DFT results

| crystal | symmetry | theory | a [Å] | unit cell dimension c [Å] | mass density [g/cm³] | mean distance to the closest neighbouring atom [Å] | mean separation ⟨d⟩ between indium and its 10 closest neighbors [Å] |
|---|---|---|---|---|---|---|---|
| CaIn2Zn4 | I4/mmm | DFT (r2SCAN) | 7.042 | 5.746 | 6.192 | 2.748 | 2.934 |